DFT results

rhombohedral Ba₃O₉Sc₄ in #148 (+4.5% biaxial strain in the (11-20) plane) was studied in DD-r²SCANH, where its calculated min. direct gap equals 5.766 eV.
Within DD-r²SCANH, AlInO2 in I4mm (+2% uniaxial strain along [110], other dimensions held) is found to have a calculated min. direct gap of 4.235 eV.
Within HSE06, tetragonal B₅N₄P in #82 (+0.8% uniaxial strain along [001]) is found to have a calculated min. direct gap of 4.878 eV.
Within M06, SbInF6 in R-3 is found to have a calculated min. direct gap of 5.448 eV.
Within PBEsol, monoclinic Si in #12 (+2% uniaxial strain along [100]) is found to have a calculated min. direct gap of 0.466 eV. Experimentally, unstrained Si (phase not stated) has a smallest direct gap of 3.4 eV (4 K).
Within LDA, In4GaAl3As8 in I-4m2 is found to have a calculated min. direct gap of 0.214 eV.
tetragonal Al₂Se₄Te in #87 was studied in evGW0@r²SCAN, where its calculated min. direct gap equals 3.100 eV.
monoclinic SSeZr in #11 (-0.75% biaxial strain in the (100) plane) was studied in LDA, where its calculated min. direct gap equals 0.616 eV.
MgPb3S2Se2 in Pmm2 was studied in HSE06, where its calculated min. direct gap equals 0.685 eV and its harmonic mean of the directional hole effective masses equals 0.127 m_e.
wurtzite-stannite Cu₂MgSe₄Si (+2.25% shear strain between [010] and [100]) was studied in PBEsol, where its calculated min. direct gap equals 0.857 eV.
tetragonal AgCdNaS₄Sn in #82 (on the lattice of NaAgZnSnS4) was studied in BLYP, where its calculated min. direct gap equals 0.871 eV.
tetragonal Ag₂CdGeS₄ in #82 (on the lattice of Ag2ZnGeS4) was studied in vdW-DF2, where its calculated min. direct gap equals 0.523 eV. In experiments on unstrained Ag2CdGeS4 (orthorhombic, Pna2_1, Pna21), the band gap is 2.32 eV.